Simulation summary

When a (11-23) slab of rhombohedral copper germanide (Cu5Ge) (No. 155) is calculated with PBEsol, the E_surf is 1.43 J m⁻².
When tetragonal CuGa3As2Te2 (No. 115) is calculated with HSEsol, the computed minimum direct band gap is 0.93 eV, the computed E_gap with SO coupling is 0.75 eV, the mass per unit volume is 5.77 g/cm3 and the ΔE vs. competing phases is 16 meV/atom.
We ran r²SCAN on the (013) surface of Pd4GeSb (Pnma) and found that its E_surf is 1.01 J m⁻².
When rhombohedral strontium tungsten oxide (Sr3W2O9) (No. 167) is calculated with r²SCAN, the mass per unit volume is 6.89 g/cm3, the ΔE vs. competing phases is 70 meV/atom and the atomisation energy per atom is 6.21 eV per atom.
We ran r²SCAN on monoclinic Na4SnGe2S6 (No. 5) and found that its phonon thermal conductivity κ_ph in the direction where it is highest, from the Boltzmann equation with r2SCAN at 300 K is 1.03 W m-1 K-1.
We ran r²SCAN on cubic Y-Mg-Co compound Y4MgCo (No. 216) and found that its compression modulus is 45 GPa.
We ran r2SCANh on orthorhombic HgO and found that its computed energy gap is 2.40 eV. Experiment gives it a band gap of 2.19 eV (photoconductivity).
When a (331) slab of cubic scandium nickel germanide (ScNi2Ge) (No. 225) (without spin polarization) is calculated with r²SCAN, the E_surf is 1.45 J m⁻².
When orthorhombic yttrium gallium oxide (Y3GaO6) (No. 36) is calculated with r2SCAN0, the formation energy per atom is -3.50 eV per atom.
We ran G₀W₀@r2SCAN on Ca2Si5N8 (Cc) and found that its computed E_g^dir (G0W0, no excitonic effects) is 5.62 eV.
We ran r²SCAN on tetragonal neodymium zinc selenide (Nd4ZnSe3) (No. 139) and found that its formation energy per atom is -1.70 eV per atom.
We ran r²SCAN on orthorhombic strontium magnesium oxide (Sr3Mg2O5) (No. 71) and found that its formation energy per atom is -2.73 eV per atom.
When pyrochlore Bi2Ti2O7 is calculated with HSE06, the volume per atom is 12.4 Å^3/atom.
We ran Meep, on r2SCAN with the gap of HSE06 on tetragonal Ga4SnSb2Te (No. 82) and found that its flat-lens zone efficiency η under 365 nm illumination is 11.3 %.
When Nb3Cr3N (Fd-3m) is calculated with r2SCAN, for the best-conducting or the mean polarisation (remark: above a zero of ε1 at 10.76 eV that is too damped to count), the energy of the lowest-lying plasmon mode for the most conducting or the mean polarization is 20.22 eV.
We ran anisotropic Eliashberg theory in r2SCAN on orthorhombic Tb-Ni-Ga compound TbNiGa4 (No. 63) and found that its superconducting transition temperature from anisotropic Eliashberg theory with the r2SCAN functional is 0.7 K.
We ran r2SCAN+U on PdV2O6 (P-1) (temperature: 300) and found that its maximum directional κ_L at 300 K from the r2SCAN+U phonon Boltzmann transport equation is 10.62 W m-1 K-1, its directionally averaged isotopically pure lattice thermal conductivity κ_lat at 300 K from the Boltzmann transport equation with r²SCAN+U is 8.03 W m-1 K-1, its r2SCAN+U BTE 4ph share of heat-carrying phonon scattering at T = 300 K is 8.2 %, its phonon mean free path at 50% cumulative lattice thermal conductivity at 300 K (BTE, r2SCAN+U) is 12.0 nm, its BTE-calculated LTC along the a axis at 300 K using r2SCAN+U is 8.97 W m-1 K-1 and its lattice thermal conductivity along the b axis at 300 K (BTE, r2SCAN+U) is 9.77 W m-1 K-1.
We ran r²SCAN on orthorhombic cesium gold oxide (CsAuO2) (No. 63) and found that its formation energy per atom is -0.89 eV per atom.
When tetragonal In2SbSe (No. 123) is calculated with r2SCAN+rVV10, the mass per unit volume is 6.85 g/cm3, the ΔE vs. competing phases is 65 meV/atom, the atomisation energy per atom is 3.06 eV per atom and the electronic DOS g(E_F) is 0.29 per eV per atom.
We ran r²SCAN on trigonal PbSiO4 (No. 152) and found that its volume per atom is 14.4 Å^3/atom.
When Co5Al4Ge (P4/mmm) is calculated with r²SCAN, the volume per atom is 11.5 Å^3/atom.
When monoclinic mercury cadmium sulfide (Hg2CdS3) (No. 9) is calculated with HSE06, the computed minimum direct band gap is 0.95 eV and the computed E_gap with SO coupling is 0.94 eV.
We ran full matrix elements in PBEsol, on HSE06's bands on tetragonal MgGeAs2 (No. 122) and found that its electron mobility calculated with full electron–phonon matrix elements is 3700 cm²/Vs and its mobility of holes computed using the full matrix elements is 560 cm²/Vs.
When the (201) surface of Sc8CoCu2 (C2/m) is calculated with r²SCAN, the E_surf is 1.33 J m⁻².
We ran r²SCAN on the (11-1) surface of Cu2ZnSiTe3S (Cm) and found that its E_surf is 0.41 J m⁻².
We ran r²SCAN on monoclinic Cu2ZrSe2S (No. 12) and found that its formation energy per atom is -0.94 eV per atom.
We ran r²SCAN on orthorhombic Ba-Pd-Hg compound Ba3Pd2Hg3 (No. 63) and found that its compression modulus is 37 GPa.
We ran r2SCAN+D4 on a (10-3) slab of monoclinic titanium sulfide (TiS3) (No. 11) and found that its E_surf is 0.28 J m⁻².
We ran isotropic Eliashberg theory in PBEsol on rhombohedral indium tin telluride (InSnTe2) (No. 166) and found that its isotropic Eliashberg T_c is 3.3 K.
When LaZrIr (P4/nmm) is calculated with PBEsol, the compression modulus is 102 GPa.
We ran r2SCAN+U on the tetragonal NiAs2O4 (100) surface (No. 135) and found that its E_surf is 0.47 J m⁻².
When monoclinic cesium ruthenium selenide (CsRuSe2) (No. 15) is calculated with r²SCAN, the formation energy per atom is -0.73 eV per atom.